DFT results

* TaNbO5 (C2), Cl substituting for O (site 1 of 6), 1 in 20: optB88-vdW (remark: doubtful: it includes the strain energy of another functional's geometry) energy of substitution 3.98 eV
* CoFe2 (#187), palladium dopant on a cobalt site, 1-in-18 replacement: PBEsol (remark: doubtful: the cells may be in different spin or electronic states, so their differences needn't come from the stated change) energy of substitution 0.54 eV
* Ti2FeIr2PdAl2 (P-4m2), Ag substituting for Ir (8-fold site), 1 in 8: PBEsol energy of substitution 2.40 eV
* Mo3Se4 (#148), iodine dopant on a selenium site (3-fold site), 1-in-16 replacement: HSE06 energy of substitution 0.04 eV
* Co4NbZr (#216), scandium dopant on a zirconium site, 1-in-4 replacement: HSE06 (remark: doubtful: it includes the strain energy of another functional's geometry) energy of substitution -0.03 eV
* Cd2Zn2S3Te (R3m), Cl substituting for Te, 1 in 4: PBEsol energy of substitution -0.81 eV
* cinnabar mercury telluride, arsenic dopant on a mercury site, 1-in-12 replacement: PBEsol energy of substitution 0.92 eV
* Ruddlesden-Popper ZrBa2O4 (#139), palladium dopant on a zirconium site, 1-in-5 replacement: HSE06 energy of substitution 9.48 eV
* MoTiSe3Te (#156), arsenic dopant on a selenium site (site 2 of 3), 1-in-12 replacement: rVV10 energy of substitution 1.18 eV
* In5P3S3 (#6), zinc dopant on an indium site (next to 1 P and 3 S), 1-in-15 replacement: r2SCAN+rVV10 (remark: doubtful: it includes the strain energy of another functional's geometry) energy of substitution 0.87 eV
* Pb4SnS3Se2 (Imm2), Ge substituting for Pb (site 4 of 4), 1 in 12: MS1 (remark: doubtful: it includes the strain energy of another functional's geometry) energy of substitution 0.88 eV
* Sc4AsS2 (#11), germanium dopant on an arsenic site, 1-in-4 replacement: SevenNet-0 (machine-learned potential) energy of substitution 0.45 eV
* RbKPb2I6 (R3), S substituting for I (site 1 of 2), 1 in 18: MACE-MPA-0+D3(BJ) (machine-learned potential) energy of substitution 1.44 eV
* TiTaCo3Cu (R3m), Hf substituting for Ti, 1 in 4: HSE06 (remark: doubtful: the cells may differ in a second way, such as a distortion that only some of them made, so their differences needn't come from the stated change) energy of substitution -0.25 eV
* RhCu2Se4 (#10), chlorine dopant on a selenium site (next to 2 Cu and 2 Rh), 1-in-16 replacement: PET-OMAD-S (machine-learned potential) energy of substitution -0.22 eV
* monoclinic Cu2SiS3 (Cc), Sn substituting for Si, 1 in 6: PBEsol energy of substitution 0.94 eV
* Ni4Ti5P4 (#2), platinum dopant on a nickel site, 1-in-8 replacement: BEEF-vdW (remark: doubtful: it includes the strain energy of another functional's geometry) energy of substitution 0.36 eV
* La2SnI2 (R-3m), Bi substituting for La, 1 in 14: r2SCAN+rVV10 energy of substitution 2.18 eV
* GaRh3Y2Ge4 (#115), indium dopant on a gallium site, 1-in-4 replacement: PBEsol energy of substitution 0.42 eV
* SnCu2MgSe4 (#111), iodine dopant on a selenium site, 1-in-16 replacement: PET-OMat-S (machine-learned potential) energy of substitution 0.45 eV
* Pb7S4Se3 (#1), arsenic dopant on a selenium site (site 2 of 3), 1-in-6 replacement: PBEsol (remark: doubtful) energy of substitution 1.31 eV
* Ca2SnO4 (Pbam), V substituting for Ca, 1 in 8: optB86b-vdW (remark: doubtful: it includes the strain energy of another functional's geometry) energy of substitution 3.83 eV
* InBi (indium bismuthide) (#129), aluminum dopant on an indium site, 1-in-16 replacement: LDA (remark: doubtful: it includes the strain energy of another functional's geometry) energy of substitution 0.30 eV
* Al3Ga4N3P4 (#8), sulfur dopant on a nitrogen site (next to 4 Al), 1-in-9 replacement: PBEsol+D3(BJ) (remark: doubtful: it includes the strain energy of another functional's geometry) energy of substitution -0.12 eV